With r2SCAN+rVV10, we obtain for the reaction Si2Cl6(g) → SiCl3* + SiCl3* (dissociative adsorption) at two neighbouring rebonded atoms at a step's foot (bare Si and bare Si) on otherwise H-terminated Si(001)-(2×1) with rebonded SB steps (4.73 nm² surface cell) (remark: not checked against measurements) an adsorption energy prior to reaction, negative for binding of -1.29 eV and a reaction energy ΔE, separated reactants → product of -3.12 eV.
Calculations on aqueous-phase Si–F hydrolysis of Si(OH)₃-F by H2O (neat H₂O, associative path, 2 added explicit H₂O) with DLPNO-CCSD(T)/CBS//B3LYP-D4 plus ωB97M-V/SMD solvation (remark: this method missed its lab check) yield a G_rel of the reactant complex (RC) at 25 °C, with the infinitely separated reactants set to zero of 10.4 kJ mol⁻¹, a relative Gibbs energy of TS1 (Si-O formation, 25 °C, separated reactants taken as zero) of 43.7 kJ mol⁻¹, a free energy of intermediate 1 (adduct) at 25 °C with respect to the separated reactants of 43.6 kJ mol⁻¹, a ΔG(separated reactants → adduct Int2) at 25 °C of 77.6 kJ mol⁻¹, a Gibbs free energy of the third transition state (Si–F cleavage with 2 H transfers) relative to the separated reactants at 25 °C of 91.5 kJ mol⁻¹ and a Gibbs energy ΔG of the post-reactive complex relative to the reactants at infinite separation (25 °C) of 43.8 kJ mol⁻¹.
With r2SCAN on r2SCAN+rVV10 geometries, we obtain for intact adsorbed AlI3 on α-cristobalite SiO2(101) with 4.9 single silanols per nm² (coverage 0.61 per nm²) an adsorbate-induced vacuum level shift relative to the adsorbate-free surface of 0.26 eV.
With r2SCAN+rVV10, we obtain for a shorted Ga₀.₆₇Sc₀.₃₃N thin-film capacitor (wurtzite structure, (0001) orientation) with TiB₂(0001) electrodes terminated by boron (8 cation planes thick, ordered alloy with zigzag chains of the rarer cation, AlB2-type TiB2 strained to fit the film, single domain, at the interface that the polarization points away from) (remark: not checked against measurements; the electrode is strained by up to 5.3%; an electrode reconstructed; an interface reacted) a N_contacts/A for Sc(film)–B(electrode) of 17.6 per nm², a closest Sc(film)···B(electrode) contact of 2.53 angstrom and a mean separation of film Sc and electrode B atoms in contact across the interface of 2.74 angstrom.
Calculations on lithium on the titanium sublattice at the γus configuration for (101̄0) slip by 1/3[1̄21̄0] in hexagonal Ti [No. 194] with RPBE on r2SCAN geometries (remark: not checked against measurements) yield a segregation energy at the site closest to the fault plane (negative = bound) of 0.072 eV and a segregation energy at the lowest-energy site near the fault (negative = bound) of -0.164 eV.
Calculations on interstitial hydrogen next to substitutional sodium on the strontium site in antiferrodistortive SrTiO₃ (charge 0, atom: Sr with 1 H at 2.54 Å and 12 O at 2.62 to 2.94 Å, 2.5 Å from the defect) with HSE06 ΔSCF on r2SCAN geometries (remark: such values missed their lab check, which had only other elements) yield a ΔBE(Sr 3d) vs. defect-free bulk of 0.06 eV.
Calculations on the reaction Si3H8* → SiH3SiHSiH3* + H* on Ni-terminated δ-Ni2Si(100) (axes b < a < c) precovered with 13.4 Si per nm² (1.05 nm² cell) with optB88-vdW//rev-vdW-DF2 (remark: the same calculation in rev-vdW-DF2 missed its lab check on clean surfaces' barriers) yield an ETS − EIS, with the adsorbed reactant as initial state of 0.58 eV and a transition-state energy relative to the gas-phase reactant of -0.14 eV.
Calculations on substitutional zirconium on the titanium site in hexagonal TiB₂ [No. 191] with r2SCAN meta-GGA yield a q_Bader(Zr) of 1.65 e, a Zr site moment, m(Zr) of 0 μB, an Ω_rel of 5.7 Å^3, a nearest Zr–B separation of 2.42 angstrom and a nearest Zr–Ti separation of 3.03 angstrom.
Calculations on cleavage of the Zr–O bond of Zr(OH)₃–OSi(OH)₃, a molecular model of zirconium silicate, by H₂O₂ in aqueous solution with retention of the O–O linkage (3 additional explicit water molecules, 1 M etchant, pathway in which the metal first binds the incoming group) with ωB97M-V/C-PCM//B3LYP-D4 (remark: this method missed its lab check; the change with temperature is unreliable; the metal has fewer neighbors than in many solids, so may react far more easily than its film; the metal may hold too few waters; ωB97M-V's barriers on metals are below measured ones; forms with a further bridge, which can be much lower, were left out) yield a decadic logarithm of the Eyring–Polanyi rate per bond in s⁻¹ at 80 °C with etchant at 1 mol dm⁻³ of 3.0.
With rev-vdW-DF2, we obtain for PtI adsorbed on the Pt(111) surface (remark: this method missed its lab check) a ΔEf (vs. Pt(s), HI(g), H₂(g)) of -0.81 eV.
With LAK ΔSCF on r2SCAN geometries, we obtain for an O atom (of a hydroxyl; neighbours Ga at 1.88 Å (which has 4 O), In at 2.17 Å (5 O); H at 0.983 Å; 0.98 Å from the defect) at an O vacancy holding two H (charge +2; as one H on metal and a hydroxyl; the missing O was bonded to 1 In and 2 Ga; nearest metals Ga at 1.9 Å, In at 1.9 Å, Ga at 3.1 Å, Ga at 3.2 Å and Ga at 3.6 Å) in amorphous indium gallium zinc oxide with an atomic ratio of In:Ga:Zn = 2:3:1 (remark: a learned potential made the glass; includes a lasting rearrangement of the glass; without the cell's charged background, about 0.2 eV higher per unit of positive charge) an O 1s core-level binding energy shift relative to the O average in the defect-free film of 1.61 eV.
Calculations on Ir(C₂H₄)₂(acac) adsorbed on the (211) facet of iridium precovered with 2.2 Si per square nanometre (1.82 nm² cell, acac: acetylacetonate) with rev-vdW-DF2 (remark: an adsorbed state may be short-lived) yield an Ir–O bond length in the adsorbate of 2.26 angstrom and a largest C-O bond length inside the adsorbate of 1.35 angstrom.
With ωB97X-D3(BJ), we obtain for the gas-phase protolysis Sc(acac)3 + HI → Sc(acac)2I + Hacac (Hacac: acetylacetone (enol), acac: acetylacetonate) a Sc-I bond length in the first product (bond formed by the reaction) of 2.68 angstrom, a Sc–I Mayer bond order in the first product (new bond) of 0.93, a q_Hirshfeld(Sc) in product 1 of 0.50 e, a H-O distance (new bond, second product) of 1.01 angstrom and a Mayer bond order (MBO) of the newly formed H–O bond in the second product of 0.86.
Calculations on the SiCl₃ adsorbate on the silicon-terminated (101̄2) face of TaSi₂ already covered by 7.9 additional silicon atoms per square nanometer (surface cell area 1.53 nm²) with optB88-vdW//rev-vdW-DF2 (remark: the same calculation in rev-vdW-DF2 missed its lab check on clean surfaces) yield an E_form (ref. HCl(g), SiH₄(g), H₂(g)) of -3.09 eV and a ΔΔE_ads vs. clean surface (positive = weaker binding) of 0.30 eV.
With rev-vdW-DF2, we obtain for the reaction Ta(cyclo[CCHCHCHCH])(CO)4* → Ta(CO)4* + cyclo[CCHCHCHCH]* on N-terminated ε-TaN(10-11) a Ta-C bond length in the transition state (breaking bond) of 2.38 angstrom, a modulus of the imaginary harmonic frequency of the transition structure on a rigid slab of 80 cm-1, a net Bader charge on the adsorbate in the activated complex of -2.04 e and a zero-point energy correction to the forward activation energy of -0.02 eV.
With r2SCAN meta-GGA, we obtain for an O atom (bonded to 3 In and 1 Zn; 3.25 Å from the defect) at an O vacancy (charge 0; the missing O was bonded to 2 In, 1 Ga and 1 Zn; nearest metals Ga at 2.2 Å, Zn at 2.2 Å, In at 2.3 Å, In at 2.6 Å and In at 3.0 Å) in amorphous indium gallium zinc oxide with an atomic ratio of In:Ga:Zn = 2:1:1 (remark: such values missed their lab check; a learned potential made the glass; includes a lasting rearrangement of the glass) a C_Q(¹⁷O) of 1.81 MHz and an EFG tensor asymmetry of 0.43.
Calculations on an O atom (bonded to 3 Ga at 1.83 to 1.93 Å) in indium gallium oxide (amorphous, 1 In per 2 Ga) (defect-free quenched configuration #3) with LAK on r2SCAN geometries (remark: such values missed their lab check; a learned potential made the glass) yield a C_Q(¹⁷O) of 6.03 MHz.
With r2SCAN meta-GGA, we obtain for interstitial Co in amorphous GeS₂ (defect charge +3, energetically preferred site of each cell, arithmetic mean over cells) (remark: a learned potential made the glass; the guest binds to a flaw of the glass in some cells; charge or spin leaves the guest in some cells) a net atomic charge of Co from Bader analysis of 0.87 e and a net spin magnetization of 3 μB.
With DD-RSH-CAM, we obtain for interstitial phosphorus in cuprite (Cu₂O) (remark: this charge state isn't settled) a nearest-neighbor P-Cu distance (charge state +2) of 2.30 angstrom.
With RPBE//rev-vdW-DF2, we obtain for the surface reaction Ni(CH₂CHCH₂)(CH₂CHCH)(a) → Ni(CH₂CHCH₂)(a) + CH₂CHCH(a) on NiSi(010) terminated by both Ni and Si atoms (cell with b < a < c) (remark: this method puts whole depositions too far uphill) an energy of reaction with all species adsorbed separately of -0.94 eV.
Calculations on an O atom (bonded to 1 Ga and 2 Zn at 1.84 to 1.88 Å) in gallium zinc oxide (amorphous, 1 Ga per 1 Zn) (defect-free quenched configuration #3) with r2SCAN with semicore states (remark: such values missed their lab check; a learned potential made the glass) yield a C_Q(¹⁷O) of 4.95 MHz.
With HSE06-D3(BJ)//r2SCAN+rVV10 with a ωB97M-V cluster correction, we obtain for the etch step (*N)2(*NH)SiF + HCl(g) → (*N)(*NH)SiClF + *NH (HCl breaking the Si-N back bond (to *N)) on β-Si₃N₄(0001) with OH and NH coverages of 6.0 and 6.0 nm⁻² (1.50 nm² surface cell) (remark: not checked against measurements; the surface is metastable, as it has a lower form) a pre-reaction adsorption energy (negative = favorable) of -0.35 eV.
Calculations on monoclinic HfO₂, space group P21/c, with Al on 6.25% and W on 3.12% of cation sites (fully relaxed Hf₂₉Al₂WO₆₄ supercell, one special quasi-random structure) with HSE06 hybrid DFT (remark: not checked against measurements) yield a mean electronic dielectric constant of 4.27.
With r2SCAN+rVV10//rev-vdW-DF2, we obtain for BH₃* → BH₂* + H* on Rh(111) precovered with 1.3 hfac nm⁻² (1.57 nm² cell, hfac: hexafluoroacetylacetonate) (remark: the same calculation in rev-vdW-DF2 missed its lab check on clean surfaces' barriers; the slab's lower magnetic state isn't used) an ETS − EIS, with the adsorbed reactant as initial state of 0.15 eV and a reverse reaction barrier with respect to separately adsorbed products of 0.20 eV.
With r2SCAN meta-GGA, we obtain for substitutional cadmium on the aluminum site in tetragonal CuAl₂ [No. 140] (rich limits from the elemental reference phases or the onset of spontaneous vacancy formation, neglecting secondary compound phases) (remark: not checked against measurements) a defect formation energy of dissolved Cd, Cu-rich chemical potentials, bulk Cd reference of 0.54 eV and a defect formation energy of dissolved Cd, Al-rich chemical potentials, bulk Cd reference of 0.78 eV.
Calculations on the zirconium silicate model compound SiF₃-OZr(OH)₃ undergoing Si–O cleavage by HF in aqueous medium (plus 3 explicit H2O, etchant conc. 1 M, proceeding associatively) with PBE0-D3(BJ)/SMD//B3LYP-D4 (remark: this method missed its lab check; the change with temperature is unreliable; the metal has fewer neighbors than in many solids, so may react far more easily than its film; the metal may hold too few waters; forms with a further bridge, which can be much lower, were left out) yield a decadic logarithm of the Eyring–Polanyi rate per bond in s⁻¹ at 80 °C with etchant at 1 mol dm⁻³ of 6.8.
Calculations on the reaction H2(g) + Cl* → H* + HCl(g) (exchange with a surface group; the molecule's H atom bonds to the surface group's Cl atom, and the rest of the molecule stays on the surface) at a surface Ga atom on otherwise bare GaAs(001)-c(4×4)α surface (adjacent As capped with H, central dimer of the block, 1.28 nm² supercell) with rev-vdW-DF2//r2SCAN+rVV10 (remark: not checked against measurements) yield an adsorption energy prior to reaction, negative for binding of -0.07 eV, an overall reaction energy, from separated reactants to separated products of 1.02 eV, an E(adsorbed products) − E(separated reactants), before desorption of 0.89 eV and an energy of desorption of the gaseous product of 0.14 eV.
With HSE06 hybrid DFT, we obtain for a Si atom (bonded to 3 Si at 2.34 to 2.42 Å; 2.3 Å from the defect's centre; 3.1 Å into the Si0.75Ge0.25 from the Si0.75Ge0.25/SiO2 interface at the channel's upper face) at a Si vacancy (charge -1; spin moment 1 μB; 1.7 Å into the Si0.75Ge0.25 from the Si0.75Ge0.25/SiO2 interface at the channel's upper face) in a stack of HfO₂/SiO₂ on s-Si₀.₇₅Ge₀.₂₅(001) (pseudomorphic to Si) (remark: one small model of the interface; the alloy is an ordered stand-in; atoms move off their sites) a ground-state Si partial charge from intrinsic atomic orbitals of -0.09 e.
Calculations on the Ti-O bond-breaking reaction in wet etching of Ti silicate by aqueous H₃PO₄ (cluster model TiF₃-OSi(OH)₃) (3 additional explicit water molecules, 1 M etchant, pathway in which the metal first binds the incoming group) with LC-ωPBE-D3(BJ)/SMD//B3LYP-D4 (remark: this method missed its lab check; includes the metal's uptake of water; the metal may hold too few waters; forms with a further bridge, which can be much lower, were left out) yield a Gibbs energy ΔG of the post-reactive complex relative to the reactants at infinite separation (25 °C) of -36.7 kJ mol⁻¹.
Calculations on the abstraction reaction RhH(PF₃)₄ + CH₃ → Rh(PF₃)₄ + CH₄ in the gas phase with collision theory for hard spheres 5 Å across (remark: not checked against measurements; no saddle was found, and the real rate may be far lower) yield a log10 of the upper-bound bimolecular rate constant in cm³/(molecule·s) at 100 °C (high-pressure limit) of -9.2, a log10 of the upper-bound bimolecular rate constant in cm³/(molecule·s) at 200 °C (high-pressure limit) of -9.2, a log10 of the upper-bound bimolecular rate constant in cm³/(molecule·s) at 300 °C (high-pressure limit) of -9.1 and a log10 of the upper-bound bimolecular rate constant in cm³/(molecule·s) at 400 °C (high-pressure limit) of -9.1.
Calculations on an In atom (bonded to 4 O; 3.13 Å from the defect) at two interstitial H from a split H2 (charge 0; as one H on metal and a hydroxyl; the metals nearest to either H are Zn at 1.6 Å, In at 2.7 Å, In at 2.8 Å, Zn at 2.8 Å and In at 3.1 Å) in amorphous In-Ga-Zn oxide (In:Ga:Zn = 2:1:2) with HSE06 on r2SCAN geometries (remark: such values missed their lab check, which had only other elements; a learned potential made the glass) yield a ¹¹⁵In quadrupolar coupling constant C_Q of -311 MHz.
With r2SCAN meta-GGA, we obtain for a vacancy on the aluminum sublattice next to substitutional scandium on the aluminum site in AlN (M_tot = 3 μ_B at q = 0, M_tot = 2 μ_B at q = -1) (remark: the spin is unsure; such values missed their lab check) a 0 K emission peak width (FWHM) for capture of a CBM electron by the 0 charge state of 0.43 eV and an emission FWHM at 0 K for hole capture in charge state -1 of 0.42 eV.